When YFe2Al2 (I4/mmm, No. 139) (ISPIN = 1) is calculated with r2SCAN-L (remark: doubtful: it includes the strain energy of another functional's geometry), the E − EFM (reference started ferromagnetic) is 184.1 meV per Fe atom. When Fe3Si4 (C2/m, No. 12) (ISPIN = 1) is calculated with DFT-r2SCAN (remark: doubtful), the E − EFM (reference started ferromagnetic) is 256.6 meV per Fe atom. When ScFeAl2 (Cmcm, No. 63) (antiferromagnetic order between adjacent (100) planes) is calculated with DFT-r2SCAN (remark: doubtful: it includes the strain energy of another functional's geometry), the E − EFM (reference started ferromagnetic) is 23.71 meV per Fe atom. When PdFe5B2 (Immm, No. 71) (ISPIN = 1) is calculated with DFT-HSE06 (remark: doubtful: it includes the strain energy of another functional's geometry), the E − EFM (reference started ferromagnetic) is 1525 meV per Fe atom. When Fe2AgGa3 (P4/mmm, No. 123) (ISPIN = 1) is calculated with RPA@PBEsol (remark: doubtful: it includes the strain energy of another functional's geometry), the E − EFM (reference started ferromagnetic) is 12.20 meV per Fe atom. When FePt5 (Cmmm, No. 65) (antiferromagnetic order between adjacent (110) planes) is calculated with N12 (remark: doubtful: it includes the strain energy of another functional's geometry), the E − EFM (reference started ferromagnetic) is 35.35 meV per Fe atom. We ran AM05 on Cd3Y4Fe2 (P2/m, No. 10) (ISPIN = 1) (remark: doubtful: it includes the strain energy of another functional's geometry) and found that its E − EFM (reference started ferromagnetic) is 51.77 meV per Fe atom. We ran DFT-r2SCAN on Zr5PtFe4 (P4/mmm, No. 123) (ISPIN = 1) (remark: doubtful: it includes the strain energy of another functional's geometry) and found that its E − EFM (reference started ferromagnetic) is 126.2 meV per Fe atom. We ran MS0 on FeS6F2 (P-1) (spins alternating (100) planes) (remark: doubtful: it includes the strain energy of another functional's geometry) and found that its E − EFM (reference started ferromagnetic) is -3.26 meV per Fe atom. We ran DFT (LDA) on BaFeSbO6 (P312, No. 149) (ISPIN = 1) (remark: doubtful: it includes the strain energy of another functional's geometry) and found that its E − EFM (reference started ferromagnetic) is 924.3 meV per Fe atom. When Fe2Pd12ZnHg (I4/mmm) (spins alternating (101) planes) is calculated with DFT-r2SCAN (remark: doubtful: it includes the strain energy of another functional's geometry), the E − EFM (reference started ferromagnetic) is 170.8 meV per Fe atom. We ran DFT (LDA) on PtFe5 (C2/m) (no spin) (remark: doubtful: it includes the strain energy of another functional's geometry) and found that its E − EFM (reference started ferromagnetic) is -60.42 meV per Fe atom. We ran HISS on Fe4PdPtB4 (P4/m, No. 83) (antiferromagnetic order between adjacent (001) planes) (remark: doubtful: it includes the strain energy of another functional's geometry) and found that its E − EFM (reference started ferromagnetic) is -51.30 meV per Fe atom. We ran DFT-PBEsol on Sc2FeZn4Ge2 (I4/mmm) (spins alternating (110) planes) (remark: doubtful) and found that its E − EFM (reference started ferromagnetic) is 155.2 meV per Fe atom. We ran DFT-PBEsol on La3FeO6 (Cmc21, No. 36) (ISPIN = 1) and found that its E − EFM (reference started ferromagnetic) is 1877 meV per Fe atom. When Fe8Au (Immm, No. 71) (antiferromagnetic order between adjacent (001) planes) is calculated with MS-PBEl (remark: doubtful: it includes the strain energy of another functional's geometry), the E − EFM (reference started ferromagnetic) is 218.1 meV per Fe atom.